First-principles data

adsorbate-free Ir(111) surface, ordered monolayer of the sulfonic acid C4H10O3S (R-SO3H → RSO3* + ½ H2, R = butyl), grafting density 4.49 molecules/nm², 2 per simulation cell | BEEF-vdW on rev-vdW-DF2 geometries (remark: not checked against measurements) | substrate work function before coating: 5.72 eV